First-principles data

Calculations on Ga2Al2AsSb3 in R3m with PBE yield a calculated VBM–CBM gap of 0.00 eV.